Simulation summary

Formula & Space group & Case & Functional & Remark & Result \\
\hline
CdBe6S7 & R3m, no. 160 & - & HSE06 & - & electron effective mass m* 0.40 m_0 \\
CuZnHgBO4 & I-4, no. 82 & - & PBEsol & - & magnetization M 0.02 μB/atom \\
CdHgZn2Te4 & P-42m & - & AM05 & - & calculated E_gap 0.42 eV \\
SrAu3Ga2 & P6/mmm, no. 191 & - & PBEsol & - & stiffness matrix element C33 165.2 GPa; stiffness matrix element C44 33.91 GPa; direction-averaged Drude plasma frequency 5.563 eV; unscreened plasma energy in the basal plane 4.410 eV; Drude plasma energy ħω_p along the c axis 7.344 eV; ρ × λ (directional average) 13.60 10⁻¹⁶ Ω m² \\
Rh2CuAl & P4/mmm, no. 123 & - & HSEsol & doubtful: differences from other cells or methods may come from unequal k-meshes, smearings or other settings & lowest zone-center optical phonon frequency (negative if imaginary) 105.1 1/cm \\
Ti & P6/mmm & +2.4% uniaxial strain along [1-100] & AM05 & - & average band velocity magnitude at E_F 2.041 10⁵ m/s \\
La2RhCuC & P4/mmm, no. 123 & on the lattice of La2RhAuC & vdW-DF2 & - & calculated E_gap 0.00 eV \\
Hf3Ru2Ni & P4/mmm, no. 123 & - & PBEsol & - & lowest zone-center optical phonon frequency (negative if imaginary) 72.64 1/cm \\